- CoPdNi₄B₂ (Pm): DFT (r2SCAN) DOS near EF (about ±0.4 eV) 0.711 states/eV per atom, spin polarization near the Fermi level -33.15 %, maximum local spin moment 1.780 μB
- TaNi₂Al₅ (I4/mmm): DFT (r2SCAN) unit-cell parameter a 3.938 Å, unit-cell parameter c 14.17 Å
- Li2S (Pnma), (010) surface, 7.5 Å film: rVV10 E_vac − E_CBM 2.1 eV
- TiGeN2O (Cc), Ga substituting for Ge, 1 in 6: hybrid DFT (HSE06) theoretical max. energy gap near EF 2.421 eV, theoretical E_gap (HOMO-LUMO) 1.486 eV, net spin magnetization integrated over the cell 1 μB, maximum local spin moment 0.674 μB
- La2NiAl4Ge2 (I4/mmm), (101) surface, 4.1 Å film: DFT-PBEsol E_surf 1.4 J/m²
- Ra₂ScSbO₆ (Fm3̄m): DFT (r2SCAN) volume per atom 14 Å³/atom
- (010)-oriented Hf₂Ni₂AlSb surface (I4̄2d), 10.5 Å film: HISS+SOC (remark: doubtful: it includes the strain energy of another functional's geometry) E_surf 2.2 J/m²
- FeAlF₆ (P3̄1c), neutral aluminum-on-iron antisite (Al_Fe), 48-atom cell: hybrid DFT (HSE06) theoretical max. energy gap near EF 5.568 eV, theoretical E_gap (HOMO-LUMO) 5.568 eV, net spin magnetization integrated over the cell 25 μB, maximum local spin moment 4.302 μB
- (112̄0)-oriented CsRhSe₂ surface (P3̄m1), 7.7 Å film: r2SCAN+D3(BJ)-ATM theoretical band gap 0.6 eV
- ordered Sb₂Se₀.₅Te₂.₅ (R3m), arsenic substitutional on selenium (As_Se), 1 in 4: rev-vdW-DF2 theoretical E_gap (HOMO-LUMO) 0.000 eV
- Cd₃Zn₂S₂Te₃ (Imm2): DFT (r2SCAN) unit-cell parameter a 4.322 Å, cell parameter along the b axis 4.324 Å, unit-cell parameter c 30.26 Å
- HfZr₆N₇ (C2/m), neutral hafnium-on-zirconium antisite (Hf_Zr) (site 3 of 3), 28-atom cell, from the pure elements: DFT (r2SCAN) defect formation enthalpy ΔHf 0.1 eV